First-principles data

r²SCAN (VASP, relaxed, force limit: 0.12) gives Si hopping along Si⁰-Si³⁺-O at a Si(110)/SiO2 interface, model G (entry 7: Si-Si 2.42 Å, Si-O-Si 128°) at -3.0% strain a migration barrier of 1.55 eV.

HSE06 (VASP, on a learned potential's structure, mesh: 2) gives the B atom jumping along Si(0)–Si(III)–O in Si(110)/SiO2 interface model A (entry 34, Si–Si = 2.42 Å, Si–O–Si = 143°) at strain ε = -1.2% a migration barrier of 1.48 eV.